Task: estimate the DD-RSH-CAM with spin-orbit coupling result for Bi4Ti3O12 (space group Pc).
Answer: calculated band-gap energy 3.99 eV
In the lab, Bi4Ti3O12 (phase not stated) shows a band gap of 3.1 eV.

Task: estimate the r2SCAN result for Ti4SiC3 (space group R-3m).
Answer: compression modulus 207 GPa

Task: estimate the r2SCAN result for NiCu4Zn4 (space group I4/mmm).
Answer: G-modulus 44 GPa and elastic modulus 119 GPa

Q: What does r2SCAN give for a (10-10)-oriented CoPd2Be15 surface (space group P3m1) (no spin)?
A: The surface energy σ is 2.50 J m⁻².

Q: What does HSE06 give for Se2S (space group P2_1/c)?
A: The calculated Eg^dir is 2.40 eV.

Task: estimate the r2SCAN+rVV10 result for the (105) surface of Cs3LiMgSe2I2 (space group I-4m2).
Answer: surface energy σ 0.36 J m⁻²

Q: What does r2SCAN give for Cs4Hg3Zn3Ge2Se12 (space group C2/c)?
A: The ρ_calc is 5.33 g/cm^3, the ΔE vs. competing phases is 14 meV atom⁻¹ and the E_coh is 2.75 eV/atom.

Task: estimate the r2SCAN+U result for CuSO4 (space group Pnma).
Answer: maximum local magnetic moment 0.76 μB, magnetisation μ0M 0.00 T and FM stabilisation energy against the most favourable competing order -10 meV per magnetic atom
Experiment gives it an ordered moment of 0.8 μB (CuSO4 type, for Cu, neutron diffraction).

Task: estimate the r2SCAN, for the best-conducting or the mean polarisation result for Mo3O7F2 (space group Cmcm).
Answer: first plasmon energy Ep (best-conducting or mean polarisation) 1.90 eV

Task: estimate the r2SCAN+rVV10 result for LiAg3Si2O6 (space group Pc).
Answer: ρ_calc 5.37 g/cm^3, ΔE vs. competing phases 48 meV atom⁻¹ and E_coh 5.01 eV/atom

Q: What does r2SCAN give for Fe2Co (space group I4/mmm)?
A: The net magnetization is 2.48 μ_B/atom.

Q: What does HSE06 give for KTlMoO4 (space group C2/m)?
A: The calculated band-gap energy is 4.61 eV.

Q: What does Meep, on r2SCAN give for LaRu2RhB2 (space group Pmma)?
A: The WGP ER (λ = 365 nm) is 37.1 dB and the optical transmission through the wire-grid polarizer (WGP) at 365 nm is 64 %.

Q: What does G0W0@r2SCAN give for BaCa6Mg3Sn2Si6O24 (space group P-3) (gap: G0W0) (remark: may be a smaller cell's indirect gap)?
A: The calculated smallest direct gap from G₀W₀, neglecting the electron–hole interaction is 6.80 eV.

Q: What does r2SCAN's bands fitted to HSE06's (with spin-orbit coupling) give for KTl6In7S14 (space group R-3) (temperature: 600, bands: hse06, doping: 19)?
A: The signed HSE06+SOC energy gap of the underlying bands (negative = overlap) is 1.43 eV.

Task: estimate the HSE06 result for MnAlSi (space group I4mm).
Answer: calculated band-gap energy 2.04 eV